DFT results

The band of the O-H stretch of OH bonded to Si (one mode per cell) at the reacting site after the step O-SiMe3* + BCl3 → O-BCl2* + SiMe3Cl (earlier: SiMe3(NMe2) binds at O-H and loses NMe2 as HNMe2) on α-cristobalite SiO2(101) slab bearing 4.9 single silanols (≡Si-OH) per square nanometer of surface (cell area 1.6 nm²) was studied in PBEsol (remark: such values missed their lab check in r2SCAN+rVV10; the product may have lower forms), where its harmonic frequency equals 3699 cm⁻¹.